{"compound": "amorphous In-Ga-Zn oxide (In:Ga:Zn = 3:1:1)", "system": "O atom (bonded to 3 In and 1 Zn; 2.70 Å from the defect) at an O vacancy holding one H (charge +1; as H on metal; the missing O was bonded to 2 In, 1 Ga and 1 Zn; nearest metals Ga at 1.7 Å, In at 2.2 Å, In at 2.3 Å, Zn at 2.7 Å and Ga at 3.2 Å)", "method": "r²SCAN", "remark": "not checked against measurements; a learned potential made the glass; includes a lasting rearrangement of the glass; without the cell's charged background, about 0.2 eV higher per unit of positive charge; with the core hole its sign may differ", "initial-state O 1s binding-energy shift (relative to its element's mean in the defect-free film) [eV]": 0.52, "initial-state O 1s binding-energy shift (relative to the same atom without the defect) [eV]": -0.01}
{"compound": "reaction Ru(acac)2* → Ru(acac)* + acac* on Al/Ru-terminated RuAl(110)", "system": "acac: acetylacetonate", "method": "rev-vdW-DF2", "remark": "this method missed its lab check; a much lower path may exist; DFT didn't follow the whole path", "activation barrier from the adsorbed reactant [eV]": 1.73}